When a Zr atom (bonded to 5 O at 2.01 to 2.19 Å and 1 Al at 3.15 Å; 2.1 Å from the defect's centre; 1.0 Å into the amorphous ZrO2 from the interface) at an O vacancy (charge 0; 0.1 Å into the amorphous Al2O3 from the interface) in a stack of amorphous ZrO2 on amorphous Al2O3 is calculated with PBEsol ΔSCF on HSE06 geometries (remark: atoms' shifts narrowly missed their lab check; one small model of the interface), the XPS binding-energy shift of Zr 3d from the same atom's defect-free value is -0.51 eV, the initial-state term of ΔEB(Zr 3d) relative to the same atom in the defect-free model is -0.10 eV and the contribution of final-state screening to the zirconium 3d XPS shift compared with the same atom without the defect is -0.41 eV.